First-principles data

Compound & Symmetry & System & Functional & Remark & Result \\
\hline
YInO3 (yttrium indium oxide) & R32, #155 & neutral point defect v(O) (site 2 of 2), 30-atom simulation cell, with respect to the elemental phases & WC & doubtful: it includes the strain energy of another functional's geometry & formation energy 4.24 eV \\
ordered W0.5Mo0.5S2 & P-6m2, #187 & point defect Nb(W), 1-in-4 replacement & r2SCAN+D3(BJ) & - & lattice constant a 3.197 Å; lattice constant c 12.19 Å; mean distance from the doped site to its 6 nearest neighbours 2.436 Å; change in volume per atom 0.377 % \\
ordered TaAs0.5P0.5 & Imm2, #44 & point defect Se(P), doped with 20% selenium & PBEsol+SOC & doubtful: the average over energy may be far from the value at the Fermi level itself, and can even change the other way & density of states within about 0.4 eV of the Fermi level 0.241 states/eV per atom \\
pseudobrookite-type trititanium pentoxide (001) & - & 5.0 Å thick & DFT (r2SCAN) & doubtful: it includes the strain energy of another functional's geometry & surface energy 1.07 J/m² \\